Simulation summary

PBE+D3 gives ordered Cu₂Sb₀.₂₅As₀.₇₅ (Amm2) (remark: doubtful: it includes the strain energy of another functional's geometry) a formation energy of 0.1 eV/atom.

DFT-PBE gives RuCoSn₂ (P6/mmm) (remark: doubtful: it includes the strain energy of another functional's geometry) a formation energy of 0.0 eV/atom.